According to r2SCAN+rVV10, the band of the bend of OH bonded to Si (mixed with the Si-O stretch of OH bonded to Si; one mode per cell) at the reacting site before the step O-HfCl3* + MeOH → O-HfCl2(OMe)* + HCl (earlier: HfCl4 binds at O-H and loses Cl as HCl) on low-cristobalite SiO2(101) (single-silanol coverage: 4.9 nm⁻²) (cell covering 1.6 square nanometres) has a weight of the assigned motion in the band of 57 %.